Simulation summary

r2SCAN meta-GGA gives polar orthorhombic Hf0.5Zr0.5O2 (space group 29) with cation-site Ca at 6.25% and compensating O vacancies on 3.12% of the O sublattice (film orientation (111), biaxial strain 0%, alloy model: one Hf15Zr15Ca2O62 SQS, domain state: single, tensor axes: 1 = long axis, 3 = P direction from the fluorite reference) (remark: not checked against measurements) an elastic constant C11 of 342 GPa, an elastic constant C22 of 371 GPa, an elastic constant C33 of 378 GPa, an elastic constant C23 of 126 GPa, an elastic constant C13 of 110 GPa and an elastic constant C12 of 137 GPa.
r2SCAN meta-GGA gives Pca2_1 ZrO2:V with 12.5% V and 3.12% charge-compensating vacancies, both on the cation sublattice (mechanically free, single Zr27V4O64 SQS, monodomain, long axis as 1, polarization as 3, sign of P taken from the fluorite reference) (remark: not checked against measurements) an elastic constant C11 of 231 GPa, an elastic constant C22 of 314 GPa, an elastic constant C33 of 321 GPa, an elastic constant C23 of 116 GPa, an elastic constant C13 of 69 GPa and an elastic constant C12 of 100 GPa.
DFT (PBEsol) gives polar orthorhombic (Pca21) HfO2 with Y on 6.25% of the cation sites and compensating vacancies on 1.56% of the O sites ((111) film at -2% biaxial strain, one quasi-random Hf30Y2O63 cell, single domain, axis 1 the long one and 3 along the polarization as counted from fluorite) (remark: not checked against measurements) an elastic constant C11 of 411 GPa, an elastic constant C22 of 395 GPa, an elastic constant C33 of 388 GPa, an elastic constant C23 of 140 GPa, an elastic constant C13 of 141 GPa and an elastic constant C12 of 176 GPa.
DFT-LDA predicts that wurtzite GaN with Y on 16.7% of the cation sites ((0001) film at 0% biaxial strain, one quasi-random Ga40Y8N48 cell, single domain) (remark: not checked against measurements) has an elastic constant C11 of 290 GPa, an elastic constant C12 of 137 GPa, an elastic constant C13 of 119 GPa, an elastic constant C33 of 284 GPa and an elastic constant C44 of 75 GPa.
DFT-LDA gives HfO2:(Al,Ta) in the polar Pca2₁ phase, on 6.25% and 6.25% of cation sites respectively (film orientation (001), biaxial strain 0%, alloy model: one Hf28Al2Ta2O64 SQS, domain state: single, tensor axes: 1 = long axis, 3 = P direction from the fluorite reference) (remark: not checked against measurements) an elastic constant C11 of 392 GPa, an elastic constant C22 of 409 GPa, an elastic constant C33 of 405 GPa, an elastic constant C23 of 139 GPa, an elastic constant C13 of 121 GPa and an elastic constant C12 of 153 GPa.
r2SCAN meta-GGA gives wurtzite AlN with Li on 12.5% of the cation sites and Ta on 12.5% of the cation sites (stress-free, one quasi-random Al36Li6Ta6N48 cell, single domain) (remark: not checked against measurements; the gap is narrow, which makes responses unsure) an elastic constant C11 of 305 GPa, an elastic constant C12 of 136 GPa, an elastic constant C13 of 107 GPa, an elastic constant C33 of 204 GPa and an elastic constant C44 of 105 GPa.
r2SCAN+rVV10 gives wurtzite AlN with Ca on 2.08% of the cation sites and O on 2.08% of the anion sites (stress-free, one quasi-random Al47CaN47O cell, single domain) (remark: not checked against measurements) an elastic constant C11 of 393 GPa, an elastic constant C12 of 141 GPa, an elastic constant C13 of 109 GPa, an elastic constant C33 of 366 GPa and an elastic constant C44 of 118 GPa.
r2SCAN+rVV10 gives polar orthorhombic Hf0.5Zr0.5O2 (space group 29) with cation-site Zn at 9.38% and compensating O vacancies on 4.69% of the O sublattice (mechanically free, single Zr15Hf14Zn3O61 SQS, monodomain, long axis as 1, polarization as 3, sign of P taken from the fluorite reference) (remark: not checked against measurements; linear only in small strains) an elastic constant C11 of 328 GPa, an elastic constant C22 of 355 GPa, an elastic constant C33 of 352 GPa, an elastic constant C23 of 118 GPa, an elastic constant C13 of 100 GPa and an elastic constant C12 of 132 GPa.